Computed values

Task: estimate the DFT (r2SCAN) result for Zr6Al2P (P31m).
Answer: average DOS within approximately ±0.4 eV of the Fermi level 0.916 states/eV per atom

Task: estimate the DFT (PBEsol) result for neutral Ca on the Sb site (CaSb) (5-fold site) in Ca₂MgPd₄Sb₃ (P4̄m2) (30-atom cell).
Answer: average DOS within approximately ±0.4 eV of the Fermi level 0.412 states/eV per atom

Task: estimate the vdW-DF3-opt2 result for a neutral Ir vacancy (VIr) (site 1 of 2) in Ti₂MnIr₂NiAl₂ (P4̄m2) (32-atom cell).
Answer: average DOS within approximately ±0.4 eV of the Fermi level 0.640 states/eV per atom

Task: estimate the hybrid DFT (HSE06) result for a neutral Mg vacancy in MgScCu2Ga2 (P-3m1) (36-atom cell).
Answer: average DOS within approximately ±0.4 eV of the Fermi level 0.392 states/eV per atom

Task: estimate the DFT (r2SCAN) result for O replacing N (ON) (site 1 of 2) in Ta₄CN₃ (P6̄m2) (1 in 12).
Answer: average DOS within approximately ±0.4 eV of the Fermi level 0.277 states/eV per atom

Q: What does DFT (r2SCAN) give for TiNb₂WC₂ (Pm)?
A: The average DOS within approximately ±0.4 eV of the Fermi level is 0.451 states/eV per atom.

Q: What does OFR2 give for neutral Au on the In site (AuIn) in CrAu₆In (P4/mmm) (32-atom cell) (remark: not the ground state)?
A: The average DOS within approximately ±0.4 eV of the Fermi level is 0.393 states/eV per atom, the spin polarisation of the electronic states near the Fermi level is 3.91 %, the net magnetic moment of the simulation cell (spin only) is 16.78 μ_B and the maximum site-projected spin moment is 3.813 μ_B.

Task: estimate the HSEsol result for Sb replacing Te (SbTe) in SnMoSe₃Te (P3m1) (1 in 4).
Answer: average DOS within approximately ±0.4 eV of the Fermi level 0.191 states/eV per atom

Q: What does BLYP give for HfMoSi (P6̄2m)?
A: The average DOS within approximately ±0.4 eV of the Fermi level is 0.868 states/eV per atom.

Q: What does DFT (r2SCAN) give for Co replacing Cr (CoCr) in HfNbCr₄ (F4̄3m) (1 in 16)?
A: The average DOS within approximately ±0.4 eV of the Fermi level is 0.853 states/eV per atom.

Task: estimate the OFR2 result for PtAg₃ (Pm3̄m).
Answer: average DOS within approximately ±0.4 eV of the Fermi level 0.333 states/eV per atom

Task: estimate the DFT (PBEsol) result for Ir replacing Co (IrCo) (site 3 of 3) in Fe₆Co₅Pd (P3̄m1) (1 in 15).
Answer: average DOS within approximately ±0.4 eV of the Fermi level 0.938 states/eV per atom, spin polarisation of the electronic states near the Fermi level -64.67 %, net magnetic moment of the simulation cell (spin only) 76.59 μ_B and maximum site-projected spin moment 2.817 μ_B

Q: What does WC give for As replacing Ti (AsTi) (site 2 of 2) in Ni3Ti-type TiPd₃ (25% As)?
A: The average DOS within approximately ±0.4 eV of the Fermi level is 0.536 states/eV per atom.

Task: estimate the PBEsol+D3 result for Sb substituting for Sn in Ag3In4Sn (P3m1) (1 in 4) (remark: doubtful: the cells may differ in a second way, such as a distortion that only some of them made, so their differences needn't come from the stated change).
Answer: average DOS within approximately ±0.4 eV of the Fermi level 0.380 states/eV per atom

Q: What does DFT (PBEsol) give for V₃Ga₂N (P4₁32)?
A: The average DOS within approximately ±0.4 eV of the Fermi level is 0.633 states/eV per atom.

Q: What does AM05 give for ordered ScSe₀.₂₅S₀.₇₅ (Pm3̄m)?
A: The average DOS within approximately ±0.4 eV of the Fermi level is 0.580 states/eV per atom.